harmonic transition-state theory on optB88-vdW//rev-vdW-DF2 predicts that the reaction HBr* → Br* + H* on Si-terminated NbSi2(10-12) (remark: the same calculation in rev-vdW-DF2 missed its lab check on barriers; the saddle is mainly another motion than the bond's breaking) has a decadic logarithm of the forward rate coefficient in s⁻¹ at 200 °C of 11.4, a decadic logarithm of the forward rate coefficient in s⁻¹ at 300 °C of 11.6, a decadic logarithm of the forward rate coefficient in s⁻¹ at 400 °C of 11.7, a log10 of the reverse reaction rate per site in s⁻¹ at unit coverages and 300 °C of -2.2 and a common logarithm of the reaction probability per molecule striking the surface from the gas at 300 °C of -0.6.
harmonic transition-state theory on optB88-vdW//rev-vdW-DF2 predicts that surface decomposition of CH3O* to CH3* + O* on the Si termination of CoSi2(111) (remark: the same calculation in rev-vdW-DF2 missed its lab check on barriers) has a decadic logarithm of the forward rate coefficient in s⁻¹ at 200 °C of -6.2, a decadic logarithm of the forward rate coefficient in s⁻¹ at 300 °C of -2.9, a decadic logarithm of the forward rate coefficient in s⁻¹ at 400 °C of -0.6 and a log10 of the reverse reaction rate per site in s⁻¹ at unit coverages and 300 °C of -5.7.
harmonic transition-state theory on RPBE//rev-vdW-DF2 predicts that the reaction Ti(N(CH3)2)2(Cp)* → Ti(N(CH3)2)(Cp)* + N(CH3)2* on Si-terminated C49-TiSi2(021) (axes a < c < b) (remark: the saddle has no imaginary mode on a rigid slab) has a decadic logarithm of the forward rate coefficient in s⁻¹ at 200 °C of 12.3, a decadic logarithm of the forward rate coefficient in s⁻¹ at 300 °C of 12.3, a decadic logarithm of the forward rate coefficient in s⁻¹ at 400 °C of 12.4 and a log10 of the reverse reaction rate per site in s⁻¹ at unit coverages and 300 °C of 4.7.
harmonic transition-state theory on optB88-vdW//rev-vdW-DF2 predicts that the reaction CH* → C* + H* on Mo(110) (remark: the same calculation in rev-vdW-DF2 missed its lab check on barriers) has a decadic logarithm of the forward rate coefficient in s⁻¹ at 200 °C of 1.6, a decadic logarithm of the forward rate coefficient in s⁻¹ at 300 °C of 3.6, a decadic logarithm of the forward rate coefficient in s⁻¹ at 400 °C of 5.0 and a log10 of the reverse reaction rate per site in s⁻¹ at unit coverages and 300 °C of 3.5.
harmonic transition-state theory on optB88-vdW//rev-vdW-DF2 predicts that the reaction CH3N(CH3)CH2CHN(CH2)CH3* → CH3N(CH3)CH2CN(CH2)CH3* + H* on Si-terminated NiSi2(111) (remark: the same calculation in rev-vdW-DF2 missed its lab check on barriers) has a decadic logarithm of the forward rate coefficient in s⁻¹ at 200 °C of 1.0, a decadic logarithm of the forward rate coefficient in s⁻¹ at 300 °C of 3.0, a decadic logarithm of the forward rate coefficient in s⁻¹ at 400 °C of 4.4 and a log10 of the reverse reaction rate per site in s⁻¹ at unit coverages and 300 °C of 2.2.
harmonic transition-state theory on rev-vdW-DF2 predicts that the reaction (Cp)* → cyclo[CCHCHCHCH]* + H* on Si-terminated PtSi(011) (axes b < a < c) (remark: this method missed its lab check on barriers; no saddle, as the path falls straight to the products) has a decadic logarithm of the forward rate coefficient in s⁻¹ at 200 °C of 0.4, a decadic logarithm of the forward rate coefficient in s⁻¹ at 300 °C of 2.7, a decadic logarithm of the forward rate coefficient in s⁻¹ at 400 °C of 4.4 and a log10 of the reverse reaction rate per site in s⁻¹ at unit coverages and 300 °C of 0.5.
harmonic transition-state theory on RPBE//rev-vdW-DF2 gives the reaction Al(dmap)I2* → AlI2* + dmap* on Al-terminated θ-CuAl2(001) (dmap: 1-dimethylamino-2-propoxide) (remark: DFT didn't follow the whole path) a decadic logarithm of the forward rate coefficient in s⁻¹ at 200 °C of 2.0, a decadic logarithm of the forward rate coefficient in s⁻¹ at 300 °C of 4.0, a decadic logarithm of the forward rate coefficient in s⁻¹ at 400 °C of 5.4, a log10 of the reverse reaction rate per site in s⁻¹ at unit coverages and 300 °C of 4.7 and a common logarithm of the reaction probability per molecule striking the surface from the gas at 300 °C of -9.4.
harmonic transition-state theory on rev-vdW-DF2 predicts that the surface reaction AlH3(ads) + ScBr3(ads) → AlH3Br(ads) + ScBr2(ads) on Al/Sc-terminated Al3Sc(111) (remark: this method missed its lab check on barriers; the saddle is only one stage's, and another may be higher; DFT didn't follow the whole path) has a log10 k_fwd (s⁻¹ per site, unit coverages) at 200 °C of 0.6, a log10 k_fwd (s⁻¹ per site, unit coverages) at 300 °C of 2.8 and a log10 k_fwd (s⁻¹ per site, unit coverages) at 400 °C of 4.5.
harmonic transition-state theory on RPBE//rev-vdW-DF2 gives the reaction AlH(Cp)* → AlH* + (Cp)* on Al/Ni-terminated NiAl(110) (remark: the barrier may be too low, as DFT didn't follow the whole path) a decadic logarithm of the forward rate coefficient in s⁻¹ at 200 °C of -6.0, a decadic logarithm of the forward rate coefficient in s⁻¹ at 300 °C of -2.8, a decadic logarithm of the forward rate coefficient in s⁻¹ at 400 °C of -0.5 and a log10 of the reverse reaction rate per site in s⁻¹ at unit coverages and 300 °C of 4.7.
harmonic transition-state theory on optB88-vdW//rev-vdW-DF2 predicts that CH2CHCH2* → CH2CCH2* + H* on Ir(111) (remark: the same calculation in rev-vdW-DF2 missed its lab check on barriers) has a decadic logarithm of the forward rate coefficient in s⁻¹ at 200 °C of 8.5, a decadic logarithm of the forward rate coefficient in s⁻¹ at 300 °C of 9.2, a decadic logarithm of the forward rate coefficient in s⁻¹ at 400 °C of 9.7 and a log10 of the reverse reaction rate per site in s⁻¹ at unit coverages and 300 °C of 8.6.
harmonic transition-state theory on rev-vdW-DF2 gives CH3CH2CH3(ads) → CH3CH2CH2(ads) + H(ads) on RhAl(110) with mixed Al/Rh termination (remark: this method missed its lab check on barriers) a decadic logarithm of the forward rate coefficient in s⁻¹ at 200 °C of 4.6, a decadic logarithm of the forward rate coefficient in s⁻¹ at 300 °C of 5.9, a decadic logarithm of the forward rate coefficient in s⁻¹ at 400 °C of 6.8, a log10 of the reverse reaction rate per site in s⁻¹ at unit coverages and 300 °C of 8.3 and a common logarithm of the reaction probability per molecule striking the surface from the gas at 300 °C of -6.2.
harmonic transition-state theory on optB88-vdW//rev-vdW-DF2 predicts that the reaction AlH2(Cp)* → AlH2* + (Cp)* on Al/Ir-terminated IrAl(110) (remark: the same calculation in rev-vdW-DF2 missed its lab check on barriers; a bond is so stretched that an adsorbate may be little more than its pieces; the barrier may be far too high, as the path may not begin at the reactant's lowest pose) has a decadic logarithm of the forward rate coefficient in s⁻¹ at 200 °C of -3.1, a decadic logarithm of the forward rate coefficient in s⁻¹ at 300 °C of -0.4, a decadic logarithm of the forward rate coefficient in s⁻¹ at 400 °C of 1.6 and a log10 of the reverse reaction rate per site in s⁻¹ at unit coverages and 300 °C of -0.2.
harmonic transition-state theory on RPBE//rev-vdW-DF2 gives the reaction Ta(NH3)* → Ta* + NH3* on N-terminated ε-TaN(10-11) a decadic logarithm of the forward rate coefficient in s⁻¹ at 200 °C of -1.1, a decadic logarithm of the forward rate coefficient in s⁻¹ at 300 °C of 1.1, a decadic logarithm of the forward rate coefficient in s⁻¹ at 400 °C of 2.7 and a log10 of the reverse reaction rate per site in s⁻¹ at unit coverages and 300 °C of 2.7.
harmonic transition-state theory on RPBE//rev-vdW-DF2 gives TiBr4* + AlH3* -> AlH3Br* + TiBr3* on Al-terminated Al3Ti (110) (remark: the program warned about an electronic state) a log10 k_fwd (s⁻¹ per site, unit coverages) at 200 °C of 6.8, a log10 k_fwd (s⁻¹ per site, unit coverages) at 300 °C of 7.7, a log10 k_fwd (s⁻¹ per site, unit coverages) at 400 °C of 8.4 and a log10 of the reverse reaction rate per site in s⁻¹ at unit coverages and 300 °C of 6.9.
harmonic transition-state theory on RPBE//rev-vdW-DF2 predicts that the reaction RhO(cod)* → Rh(cod)* + O* on Rh(111) (cod: 1,5-cyclooctadiene) has a decadic logarithm of the forward rate coefficient in s⁻¹ at 200 °C of 12.3, a decadic logarithm of the forward rate coefficient in s⁻¹ at 300 °C of 12.4, a decadic logarithm of the forward rate coefficient in s⁻¹ at 400 °C of 12.4 and a log10 of the reverse reaction rate per site in s⁻¹ at unit coverages and 300 °C of 10.3.
harmonic transition-state theory on rev-vdW-DF2 gives the reaction AlH3Cl* + Cu* → AlH2Cl* + CuH* on Cu(111) (remark: this method missed its lab check on barriers; the saddle is only one stage's, and another may be higher; DFT didn't follow the whole path) a log10 k_fwd (s⁻¹ per site, unit coverages) at 200 °C of 11.5, a log10 k_fwd (s⁻¹ per site, unit coverages) at 300 °C of 11.8, a log10 k_fwd (s⁻¹ per site, unit coverages) at 400 °C of 12.0 and a log10 of the reverse reaction rate per site in s⁻¹ at unit coverages and 300 °C of 12.7.
harmonic transition-state theory on RPBE//rev-vdW-DF2 gives the reaction AlH2(N(CH3)2)* → AlH(N(CH3)2)* + H* on Al/Co-terminated CoAl(110) a decadic logarithm of the forward rate coefficient in s⁻¹ at 200 °C of 13.0, a decadic logarithm of the forward rate coefficient in s⁻¹ at 300 °C of 13.1, a decadic logarithm of the forward rate coefficient in s⁻¹ at 400 °C of 13.1, a log10 of the reverse reaction rate per site in s⁻¹ at unit coverages and 300 °C of 11.6 and a common logarithm of the reaction probability per molecule striking the surface from the gas at 300 °C of 0.0.
harmonic transition-state theory on optB88-vdW//rev-vdW-DF2 gives the reaction Ti(N(CH3)2)2(HCl)(NH2)Cl* → Ti(N(CH3)2)2(NH2)Cl* + HCl* on N/Ti-terminated TiN(100) (remark: the same calculation in rev-vdW-DF2 missed its lab check on barriers; freeing the products takes more than this barrier; only an estimate, as no saddle converged; a reactant or product has no intact minimum) a decadic logarithm of the forward rate coefficient in s⁻¹ at 200 °C of 10.8, a decadic logarithm of the forward rate coefficient in s⁻¹ at 300 °C of 11.1 and a decadic logarithm of the forward rate coefficient in s⁻¹ at 400 °C of 11.4.
harmonic transition-state theory on rev-vdW-DF2 gives the reaction Ru(CH2CHCH2)(CH2CCH2)(cod)* → Ru(CH2CHCH2)(cod)* + CH2CCH2* on Ru(0001) (cod: 1,5-cyclooctadiene) (remark: this method missed its lab check on barriers; a bond is so stretched that an adsorbate may be little more than its pieces; the barrier may be far too high, as the path may not begin at the reactant's lowest pose) a decadic logarithm of the forward rate coefficient in s⁻¹ at 200 °C of 7.4, a decadic logarithm of the forward rate coefficient in s⁻¹ at 300 °C of 8.4 and a decadic logarithm of the forward rate coefficient in s⁻¹ at 400 °C of 9.1.
harmonic transition-state theory on RPBE//rev-vdW-DF2 gives the reaction SiHI2* → SiI2* + H* on Si-terminated tetragonal WSi2(112) (remark: no saddle, as the path falls straight to the products) a decadic logarithm of the forward rate coefficient in s⁻¹ at 200 °C of 7.1, a decadic logarithm of the forward rate coefficient in s⁻¹ at 300 °C of 8.0 and a decadic logarithm of the forward rate coefficient in s⁻¹ at 400 °C of 8.6.
harmonic transition-state theory on rev-vdW-DF2 gives cyclo[C(CH2CH3)(SiI)CHCHCHCH]* → cyclo[C(CH2CH3)(Si)CHCHCHCH]* + I* on Ru/Si-terminated CsCl-type RuSi(110) (remark: this method missed its lab check on barriers; close to its periodic image, so may depend on the cell's size; DFT didn't follow the whole path) a decadic logarithm of the forward rate coefficient in s⁻¹ at 200 °C of 10.6, a decadic logarithm of the forward rate coefficient in s⁻¹ at 300 °C of 10.9, a decadic logarithm of the forward rate coefficient in s⁻¹ at 400 °C of 11.1 and a log10 of the reverse reaction rate per site in s⁻¹ at unit coverages and 300 °C of 9.4.
harmonic transition-state theory on rev-vdW-DF2 gives the reaction Ta(CH3O)5* + H* → Ta(CH3O)4* + CH3OH* on Al-terminated Al3Ta(110) (remark: this method missed its lab check on barriers) a log10 k_fwd (s⁻¹ per site, unit coverages) at 200 °C of -3.9, a log10 k_fwd (s⁻¹ per site, unit coverages) at 300 °C of -0.9, a log10 k_fwd (s⁻¹ per site, unit coverages) at 400 °C of 1.2 and a log10 of the reverse reaction rate per site in s⁻¹ at unit coverages and 300 °C of 5.9.
harmonic transition-state theory on rev-vdW-DF2 gives Mo(NH)Cl* rearrangement to Mo(HCl)N* over Mo/N-terminated β-Mo2N(001) (remark: this method missed its lab check on barriers; a lower path, on which other bonds change too, may exist; a much lower path may exist) a decadic logarithm of the forward rate coefficient in s⁻¹ at 200 °C of -18.4, a decadic logarithm of the forward rate coefficient in s⁻¹ at 300 °C of -12.7, a decadic logarithm of the forward rate coefficient in s⁻¹ at 400 °C of -8.7 and a 300 °C reverse rate constant, log10(k/s⁻¹) of 6.6.
harmonic transition-state theory on optB88-vdW//rev-vdW-DF2 predicts that the reaction cyclo[CH2CH2CH2CH2CHCH]* → cyclo[CH2CH2CH2CHCHCH]* + H* on Si-terminated tetragonal MoSi2(112) (remark: the same calculation in rev-vdW-DF2 missed its lab check on barriers) has a decadic logarithm of the forward rate coefficient in s⁻¹ at 200 °C of 6.6, a decadic logarithm of the forward rate coefficient in s⁻¹ at 300 °C of 7.9, a decadic logarithm of the forward rate coefficient in s⁻¹ at 400 °C of 8.8, a log10 of the reverse reaction rate per site in s⁻¹ at unit coverages and 300 °C of 5.7 and a common logarithm of the reaction probability per molecule striking the surface from the gas at 300 °C of -0.1.